{"formula": "BiLa₄Mg₄O₂Sb₃", "sg": "Amm2, orthorhombic", "xc": "LDA", "calculated band gap [eV]": 0.00}
{"formula": "HfSn₆V₆", "sg": "P6/mmm, hexagonal", "case": "(10-11)-oriented surface, t_film = 8.3 Å", "xc": "PBEsol", "work function [eV]": 4.45}
{"formula": "Ti5Ru6Sb", "sg": "Immm", "xc": "PBEsol", "frequency of the lowest Γ-point optical mode (negative values denote imaginary frequencies) [cm⁻¹]": 133.2}
{"formula": "Cu₃Ge₄La₂Pd", "sg": "P-4m2, tetragonal", "case": "neutral copper vacancy (5-fold site), 30-atom supercell, elemental reference states", "xc": "SOGGA", "remark": "doubtful: it includes the strain energy of another functional's geometry", "formation energy [eV]": 1.16}
{"formula": "NiSn₄", "sg": "P4/nbm, tetragonal", "case": "aluminum incorporated on the tin sublattice, 12.5% Al doping", "xc": "HISS", "remark": "doubtful: this method may have relaxed the cell to another structure than the given one", "average DOS within approximately ±0.4 eV of the Fermi level [states/eV per atom]": 0.306}
{"formula": "BiPd₅Zn", "sg": "P4/mmm, tetragonal", "xc": "PBEsol", "average DOS within approximately ±0.4 eV of the Fermi level [states/eV per atom]": 0.546}
{"formula": "MoNi₂Zn", "case": "(110)-oriented film, ~7 Å thick, outermost Mo replaced by Ti", "xc": "HSE06", "work function [eV]": 4.12}
{"formula": "Ag₅Ba₆Ga", "sg": "C2/m, monoclinic", "case": "indium incorporated on the silver sublattice (site 3 of 3), site fraction 1/10", "xc": "r2SCAN", "energy of substitution [eV]": -0.57}
{"formula": "AlAuTi", "case": "(11-20)-oriented film, approximately 11 Å thick", "xc": "r2SCAN", "work function [eV]": 4.57}
{"formula": "As₂BaCdSr", "sg": "Cmc2₁, orthorhombic", "case": "(1 0 0)-oriented surface, t_film = 6.7 Å", "xc": "HSE06", "⟨dNN⟩ [Å]": 2.836, "distance between the top and bottom atomic planes of the slab [Å]": 5.051, "minimum interatomic distance [Å]": 2.589}
{"formula": "Ni₃PdSc₄", "sg": "R-3m, rhombohedral", "case": "(10-10)-oriented surface, t_film = 6.5 Å", "xc": "HSEsol", "remark": "doubtful: it includes the strain energy of another functional's geometry", "surface energy σ [J/m²]": 1.65}
{"formula": "PtSeTe", "sg": "P3m1, trigonal", "case": "neutral tellurium vacancy (site 4 of 4), periodic cell with 36 atoms", "xc": "r2SCAN+rVV10", "average DOS within approximately ±0.4 eV of the Fermi level [states/eV per atom]": 0.340}
{"formula": "CoPd₂PtSe₆", "sg": "R-3, rhombohedral", "xc": "HSE06", "elastic modulus C33 [GPa]": 77.05, "elastic modulus C44 [GPa]": 17.34, "highest zone-center phonon frequency of the computed cell [cm⁻¹]": 255.5, "ν_VRH": 0.345, "longitudinal sound velocity vl (polycrystalline) [km s⁻¹]": 3.550, "transverse wave speed cT in a polycrystalline solid [km s⁻¹]": 1.727}
{"formula": "RbKPtTe2", "sg": "Imm2", "case": "neutral Rb vacancy, 40-atom cell", "xc": "r2SCAN", "remark": "doubtful", "cell spin magnetic moment [μB]": 0.354, "highest spin moment of any atom [μB]": 0.057}
{"formula": "AlLiMoOs", "sg": "F-43m, cubic", "xc": "vdW-DF-cx", "average DOS within approximately ±0.2 eV of the Fermi level [states/eV per atom]": 0.129}
{"formula": "ordered Ga₀.₂₅Al₀.₇₅P₀.₅Sb₀.₅", "sg": "Cm, monoclinic", "case": "(0 1 0)-oriented surface, t_film = 4.1 Å", "xc": "HSE06", "calculated minimum vertical band gap [eV]": 2.521}